Simulation summary

At the r²SCAN level, Ni3AlB (space group Pm-3m) shows a mass density of 6.63 g cm⁻³, an energy relative to the most stable decomposition products of 153 meV/atom, a crystal binding energy relative to isolated atoms of 5.05 eV per atom and a density of states at the Fermi level of 0.46 per eV per atom.